First-principles data

DFT (r2SCAN) predicts that In₂S₄Sr (Fddd, orthorhombic) has an energy of formation of -1.29 eV/atom.
DFT (r2SCAN) gives In₂O₇SbY (Cmcm, orthorhombic) a volume of 12.5 Å³/atom.
DFT (r2SCAN) gives GeHf₂Si₃ (Pmmn, orthorhombic) a shear modulus of 94 GPa and a Young's modulus of 227 GPa.
r2SCAN+rVV10 predicts that the (101) surface of BrCl₄IK₂PbSn (P-1, triclinic) has a surface energy of 0.23 J/m2.